Crystal & System & Method & Remark & Result \\
\hline
reaction step Ta(NH$_{3}$)Br$_{5}$(ad) → Ta(HBr)(NH$_{2}$)Br$_{4}$(ad) over ε-TaN(10$\bar{1}$1) with nitrogen termination & - & RPBE//rev-vdW-DF2 & this method puts whole depositions too far uphill & reaction energy at infinite separation of the adsorbed species 1.30 eV \\
reaction SiH2I* → SiHI* + H* on Si-terminated ZrSi2(021) (axes c < a < b) & - & rev-vdW-DF2 & not checked against measurements & reaction energy at infinite separation of the adsorbed species -0.33 eV \\
Nb(110) whose terrace holds 4.9 Cl atoms per nm² & etch step *NbOCl + *Cl → NbOCl2(g) (the Nb is an adatom, and takes Cl from the terrace), 1.23 nm² cell & r2SCAN+rVV10 & not checked against measurements & ΔE$_{rxn}$ (to adsorbed products) 0.42 eV; reaction energy to the adsorbed product in its most stable configuration found 0.20 eV \\
the reaction CH2OH* → CHOH* + H* on Co/Si-terminated CoSi2(110) & - & RPBE//rev-vdW-DF2 & not checked against measurements & reaction energy at infinite separation of the adsorbed species 0.22 eV \\
the reaction Ru(CH3NC(CH3)NCH2)(Me-amd)(CO)2* → Ru(Me-amd)(CO)2* + CH3NC(CH3)NCH2* on Al-terminated RuAl(100) & Me-amd: N,N'-dimethylacetamidinate & RPBE//rev-vdW-DF2 & this method puts whole depositions too far uphill & reaction energy at infinite separation of the adsorbed species -1.45 eV \\
bare (111) face of copper & reaction [C6H6N]* + HfCp(NMe2)3 → NMe2* + [C6H6N]Hf(C5H5)(NMe2)2 (HfCp(NMe2)3 = (cyclopentadienyl)tris(dimethylamido)hafnium) at a full inhibitor layer of aniline (bound by aniline → C6H6N* + ½ H2; 5.4 per nm²), less one molecule per cell,, 1.48 nm² cell & rev-vdW-DF2//r2SCAN+rVV10 & not checked against measurements; a surface atom is drawn up, over an unknown barrier & reaction energy with the products still adsorbed, referenced to the separated reactants 0.53 eV; overall reaction energy, separated reactants to separated products 1.24 eV \\
reaction Ir(acac)* → Ir* + acac* on Si-terminated IrSi(011) (axes b < a < c) & acac: acetylacetonate & r2SCAN+rVV10//rev-vdW-DF2 & this method puts whole depositions too far uphill & reaction energy at infinite separation of the adsorbed species 0.06 eV \\
TiN(111):NH (one NH in each N site of the next layer to grow) & reaction N-H* + Ru(EtCp)2 → N-Ru(EtCp)* + EtCpH (Ru(EtCp)2 = bis(ethylcyclopentadienyl)ruthenium), 0.93 nm² cell & optB88-vdW//r2SCAN+rVV10 & not checked against measurements; the gaseous product is hardly bound there & reaction energy with the products still adsorbed, referenced to the separated reactants 0.73 eV \\
the reaction CH3N* → CH3* + N* on Hf/N-terminated HfN(100) & - & RPBE//rev-vdW-DF2 & not checked against measurements; the program warned about an electronic state & reaction energy at infinite separation of the adsorbed species 0.62 eV \\
bare (0001) face of ruthenium & reaction Ru(dmbd)(CO)3 → Ru(dmbd)(CO)3* (between the inhibitors; Ru(dmbd)(CO)3 = tricarbonyl(2,3-dimethylbutadiene)ruthenium) at a full inhibitor layer of butanal (bound by butanal → C4H7O* + ½ H2; 3.8 per nm²), less one molecule per cell,, 1.57 nm² cell & rev-vdW-DF2//r2SCAN+rVV10 & not checked against measurements; the inhibitors move aside, over an unknown barrier & reaction energy with the products still adsorbed, referenced to the separated reactants -2.50 eV \\
a-SiO$_{2}$ with a surface OH coverage of 4.1 per nm² & reaction O-H* + Hf(OiPr)4 → O-Hf(OiPr)3* + iPrOH (Hf(OiPr)4 = tetraisopropoxohafnium) at a full inhibitor layer of bis(dimethylamino)dimethylsilane (bound by SiMe2(NMe2)2 + H* → SiC4H12N* + C2H7N; 2.1 per nm²), less one molecule per cell,, 1.45 nm² cell & HSE06-D3(BJ)//r2SCAN+rVV10 & not checked against measurements; one patch of a glass that a learned potential made; the reference layer relaxed to a lower form; the slab has a lower form & reaction energy with the products still adsorbed, referenced to the separated reactants -1.85 eV \\
decomposition SiH$_{2}$CH$_{2}$CHCH$_{2}$* → SiHCH$_{2}$CHCH$_{2}$* + H* over Ni-terminated δ-Ni$_{2}$Si(100), indexed with b < a < c & - & RPBE//rev-vdW-DF2 & not checked against measurements & reaction energy at infinite separation of the adsorbed species 0.38 eV \\
the reaction CH3CCHC(CH3)O* → CH3CCHCCH3* + O* on Al-terminated θ-CuAl2(001) & - & optB88-vdW//rev-vdW-DF2 & not checked against measurements & reaction energy at infinite separation of the adsorbed species -1.40 eV \\
SiH$_{2}$OH* dissociation to SiH$_{2}$* + OH* on Si-terminated WSi$_{2}$(112) (tetragonal phase) & - & r2SCAN+rVV10//rev-vdW-DF2 & not checked against measurements & reaction energy at infinite separation of the adsorbed species -0.41 eV \\
the reaction Rh(EtCp)(cod)* + O* → Rh(cyclo[CH2CH2CHCHCH2CHCHCH])(EtCp)* + OH* on Rh(211) & cod: 1,5-cyclooctadiene & rev-vdW-DF2 & this method puts whole depositions too far uphill & reaction energy at infinite separation of the adsorbed species -1.15 eV \\
porous OSG low-k dielectric (SiCOH) with Si:CH3 = 3:2 (represented by Si$_{27}$C$_{18}$O$_{45}$H$_{54}$) & reaction Si-O + H2 → Si-H + H-O of one molecule with one Si-O bond, lowest found in a search over such bonds & PBE0-D3(BJ) on r2SCAN+rVV10 geometries & the same calculation in r2SCAN+rVV10 missed its lab check on reaction energies; the glass is a bond-switching model & energy of reaction from the separated gas molecule and glass, negative when energetically favored 0.87 eV \\
amino-functionalized HfO$_{2}$(001) (monoclinic phase, μ-NH$_{2}$ coverage 3.8/nm², μ-OH coverage 3.8/nm²) & reaction NH2* + BuSH → SBu* + NH3 (BuSH = butanethiol), 1.06 nm² cell & HSE06-D3(BJ)//r2SCAN+rVV10 & not checked against measurements; the slab has a lower form & reaction energy with the products still adsorbed, referenced to the separated reactants -0.77 eV; overall reaction energy, separated reactants to separated products -0.25 eV; overall reaction energy, separated reactants to separated products (annealed surface) -0.42 eV; desorption energy E$_{des}$ of the gas-phase product 0.52 eV \\
BH* → B* + H* on Ir(111) & - & r2SCAN+rVV10//rev-vdW-DF2 & not checked against measurements & reaction energy at infinite separation of the adsorbed species 0.10 eV \\
bare (110) face of tungsten & reaction Hf(NEtMe)4 → C12H31HfN4* + H* (by C-H scission; Hf(NEtMe)4 = tetrakis(ethylmethylamido)hafnium) at a full inhibitor layer of acetylacetone (enol) (bound by Hacac → C5H7O2* + ½ H2; 2.7 per nm²), less one molecule per cell,, 1.48 nm² cell & r2SCAN+rVV10 & not checked against measurements; other bonds change too & reaction energy with the products still adsorbed, referenced to the separated reactants -1.55 eV \\
surface reaction HF(ads) → F(ads) + H(ads) on Si-terminated NiSi$_{2}$(111) & - & r2SCAN+rVV10//rev-vdW-DF2 & not checked against measurements & reaction energy at infinite separation of the adsorbed species -1.89 eV \\
bromine-assisted abstraction SiH$_{4}$* + Br* → SiH$_{3}$* + HBr* on Mo(110) precovered with 3.6 Br per nm² & 1.12 nm² cell & rev-vdW-DF2 & not checked against measurements; an adsorbed state may be short-lived; it may split as it lands & reaction energy at infinite separation of the adsorbed species 1.80 eV \\
SiCl$_{3}$N(CH$_{3}$)$_{2}$_ads → SiCl$_{2}$N(CH$_{3}$)$_{2}$_ads + Cl_ads on silicon-terminated TaSi$_{2}$(10$\bar{1}$2) & - & r2SCAN+rVV10//rev-vdW-DF2 & not checked against measurements & reaction energy at infinite separation of the adsorbed species -1.53 eV \\
the reaction Co(Cp)* + H* → Co* + CpH* on Co/Si-terminated CoSi(100) & - & optB88-vdW//rev-vdW-DF2 & this method puts whole depositions too far uphill & reaction energy at infinite separation of the adsorbed species 1.47 eV \\
fluorinated monoclinic ZrO$_{2}$($\bar{1}$11) surface at a F coverage of 18.0 nm⁻² & ligand transfer F* + AlCl(CH3)2 → Cl* + AlF(CH3)2, which hands Cl to a top Zr atom (originally bonded to 5 F and 3 O), 1.33 nm² cell & rev-vdW-DF2//r2SCAN+rVV10 & not checked against measurements; other bonds change too; the product has a lower form; the starting site has a lower form; the surface is metastable, as it has a lower form & overall reaction energy, separated reactants to separated products 0.94 eV; desorption energy of the product molecule 2.04 eV \\
CH$_{2}$CHCHC(ads) → CHCHCHC(ads) + H(ads) on the Ni(111) surface & - & RPBE//rev-vdW-DF2 & not checked against measurements & reaction energy at infinite separation of the adsorbed species 0.16 eV \\
Si(100)-(2×1) slab fully F-capped at the dimers, one F per dimer atom & etch step (*Si)SiF3 + F(g) → *Si• + SiF4(g) (F• breaking the last Si-Si back bond; once the site has reacted with 2 F2), 1.18 nm² cell & HSE06-D3(BJ)//r2SCAN+rVV10 & not checked against measurements & overall reaction energy, separated reactants to separated products -4.24 eV \\
otherwise H-covered Ge(001)-2×1, strained by −3.0% in its plane & reaction Cl* + H* → HCl(g) (recombinative desorption) at the two atoms of one dimer (Ge-Cl and Ge-H), 2.41 nm² cell & rev-vdW-DF2//r2SCAN+rVV10 & not checked against measurements & reaction energy to the separated products 1.67 eV; reaction energy with products still adsorbed 1.42 eV; desorption energy E$_{des}$ (gaseous product) 0.25 eV \\
AlAs(110) clean surface & reaction Ga (adatom) + Al (top layer) → Ga (top layer) + Al (adatom) (an adatom's exchange into the top layer), 1.36 nm² cell & RPBE//r2SCAN+rVV10 & not checked against measurements & Δ$_{r}$E 0.62 eV \\
Mo(NH$_{2}$)I$_{2}$* rearrangement to Mo(HI)(NH)I* over Mo/N-terminated β-Mo$_{2}$N(001) & - & RPBE//rev-vdW-DF2 & this method puts whole depositions too far uphill; the program warned about an electronic state & reaction energy at infinite separation of the adsorbed species 1.80 eV \\
amorphous Si3N4 with 4.3 NH2 and 4.3 NH per nm² & reaction APTES → SiC9H23NO3* (in which the surface's N-Si bond parts; APTES = (3-aminopropyl)triethoxysilane), 1.16 nm² cell & ωB97M-V//r2SCAN+rVV10 & not checked against measurements; its edge-sharing tetrahedra may be unusually reactive; one patch of a glass that a learned potential made; other bonds change too; the slab has a lower form & reaction energy to the adsorbed products relative to the separated reactants (annealed surface) -1.65 eV \\
the reaction Al(CH3)2ClI* → Al(CH3)ClI* + CH3* on Al-terminated γ-TiAl(110) & - & rev-vdW-DF2 & this method puts whole depositions too far uphill & reaction energy at infinite separation of the adsorbed species -0.21 eV \\
elementary step NbCl$_{5}$* + SiI$_{3}$* → NbCl$_{4}$* + SiClI$_{3}$* on Si-terminated NbSi$_{2}$(10$\bar{1}$2) & - & optB88-vdW//rev-vdW-DF2 & this method puts whole depositions too far uphill & reaction energy at infinite separation of the adsorbed species 0.75 eV \\